Calculated properties

Formula	Case	Method	Remark	Activation barrier from the separately adsorbed reactants [eV]
reaction Ru(Me-amd)* + H* → Ru* + HMe-amd* on Al/Ru-terminated RuAl(110)	HMe-amd: N,N'-dimethylacetamidine, Me-amd: N,N'-dimethylacetamidinate	r2SCAN+rVV10//rev-vdW-DF2	the same calculation in rev-vdW-DF2 missed its lab check; the saddle is only one stage's, and another may be higher; DFT didn't follow the whole path; the slab's lower magnetic state isn't used	1.98
the reaction Rh(C2H4)2(Cp)* + O* → Rh(C2H4)2* + cyclo[CH(O)CHCHCHCH]* on Rh(111) precovered with 10.2 O per nm²	1.57 nm² cell	r2SCAN+rVV10//rev-vdW-DF2	the same calculation in rev-vdW-DF2 missed its lab check on clean surfaces' barriers; includes a transfer of charge that depends on the cell, and is probably overstated; the energy of spin polarization is rev-vdW-DF2's; only an estimate, as no saddle converged; the slab's lower magnetic state isn't used	1.54
the reaction Hf(N(CH3)2)3(Cp)* + H* → Hf(N(CH3)2)2(Cp)* + HN(CH3)2* on Hf/N-terminated HfN(100)	-	r2SCAN+rVV10//rev-vdW-DF2	the same calculation in rev-vdW-DF2 missed its lab check; a lower path, on which other bonds change too, may exist; only an estimate, as no saddle converged	3.09
reaction NH3* + O* → NH2* + OH* on Sc/Si-terminated ScSi(010) (axes c < a < b)	-	r2SCAN+rVV10//rev-vdW-DF2	the same calculation in rev-vdW-DF2 missed its lab check; a lower minimum lies just before the saddle	0.37
elementary step Al(C2H5)3Cl(ads) + ZrCl3(ads) → Al(C2H5)2Cl(ads) + Zr(C2H5)Cl3(ads) on Al-terminated D0_23 ZrAl3(110)	-	rev-vdW-DF2	this method missed its lab check; the saddle is only one stage's, and another may be higher; DFT didn't follow the whole path	0.32
the reaction Al(CH3CH(CH2)CH3)2* + Ni(tmeda)Cl2* → Al(CH3CH(CH2)CH3)2Cl* + Ni(tmeda)Cl* on Al-terminated Ni2Al3(10-11)	tmeda: tetramethylethylenediamine	r2SCAN+rVV10//rev-vdW-DF2	the same calculation in rev-vdW-DF2 missed its lab check; only an estimate, as no saddle converged	1.10
ALD surface step IrCl3* + Zn* → IrCl2* + ZnCl* on Ir(111) with 15.5 nm⁻² of preadsorbed Zn	1.03 nm² cell	RPBE//rev-vdW-DF2	it may split as it lands; the path may rise further; the barrier may be too low, as DFT didn't follow the whole path; only an estimate, as no saddle converged; the top lies below the separated reactants or products	-0.73
reaction ZrCpCl3* + SiI3* → ZrCpCl2* + SiClI3* on Si-terminated ZrSi2(021) (axes c < a < b)	-	optB88-vdW//rev-vdW-DF2	the same calculation in rev-vdW-DF2 missed its lab check; the saddle has no imaginary mode on a rigid slab; close to its periodic image, so may depend on the cell's size; a lower path, on which other bonds change too, may exist	1.03
the reaction H2O2* + Cl* → OOH* + HCl* on Mo(110) precovered with 8.9 Cl per nm²	1.12 nm² cell	r2SCAN+rVV10//rev-vdW-DF2	the same calculation in rev-vdW-DF2 missed its lab check on clean surfaces' barriers; an adsorbed state may be short-lived; only a state on top of the layer, and a chemisorbed one may have been missed; the saddle has no imaginary mode on a rigid slab; the layer rearranges into a higher form than its reference, and a lower one may exist; a reactant or product has no intact minimum	0.67
surface reaction NbBr5* + H* ⟶ NbBr4* + HBr* over Si-terminated NbSi2(10-12) with 9.8 nm⁻² of preadsorbed H	1.53 nm² cell	RPBE//rev-vdW-DF2	the surface itself rearranges; the layer rearranges into a higher form than its reference, and a lower one may exist; it may split as it lands; the barrier may be too high, as the path starts above the reactants' lowest state; the saddle has no imaginary mode on a rigid slab	1.57
ALD surface step RuOF4* + Si* → RuOF3* + SiF* on Ru(0001) with 11.8 nm⁻² of preadsorbed Si	1.02 nm² cell	r2SCAN+rVV10//rev-vdW-DF2	the same calculation in rev-vdW-DF2 missed its lab check on clean surfaces' barriers; the surface itself rearranges; an adsorbed state may be short-lived; it may split as it lands; the layer has a lower arrangement that the search missed; the barrier may be too high, as the path starts above the reactants' lowest state; the layer rearranges into a higher form than its reference, and a lower one may exist; only an estimate, as no saddle converged	1.71
I abstraction by adsorbed Al(N(CH3)2)3 from CuI* on Al/Cu-terminated η2-CuAl(001) (lattice axes ordered b < c < a), forming Al(N(CH3)2)3I* and Cu*	-	rev-vdW-DF2	this method missed its lab check; the barrier may be too low, as DFT didn't follow the whole path	1.20
conversion of adsorbed AlI2 and adsorbed NiCl2 into adsorbed AlClI2 and adsorbed NiCl on Al-terminated NiAl(100)	-	RPBE//rev-vdW-DF2	an adsorbate has partly split	0.55
conversion of adsorbed PtF2 and adsorbed hydrogen into adsorbed PtF and adsorbed HF on Pt(111)	-	RPBE//rev-vdW-DF2	the path may rise further; only an estimate, as no saddle converged; the top lies below the separated reactants or products	-0.08
reaction TaCp(CO)4* + H* → Ta(CO)4* + CpH* on N-terminated ε-TaN(10-11)	-	RPBE//rev-vdW-DF2	only an estimate, as no saddle converged	0.57
reaction Ni(dmap)2* + H* → Ni(dmap)* + Hdmap* on Ni/Si-terminated NiSi(111) precovered with 2.6 H per nm²	1.54 nm² cell, Hdmap: 1-dimethylamino-2-propanol, dmap: 1-dimethylamino-2-propoxide	r2SCAN+rVV10//rev-vdW-DF2	the same calculation in rev-vdW-DF2 missed its lab check on clean surfaces' barriers; the layer rearranges into a higher form than its reference, and a lower one may exist; the barrier may be far too high, as the path may not begin at the reactant's lowest pose; the barrier may be too low, as DFT didn't follow the whole path	2.61